Simulation summary

Rb5SrNbP4 (Cc) was studied in r²SCAN+rVV10 shifted to the HSE06 gap, where its zero-frequency electronic refractive index equals 2.41, its ε_inf equals 5.83, its RI at 589 nm equals 2.95, its birefringence in the long-wavelength limit equals 0.059, its birefringence at 589 nm equals 0.130 and its direct-transition absorption onset at α = 1 × 10⁴ cm⁻¹ equals 1.90 eV.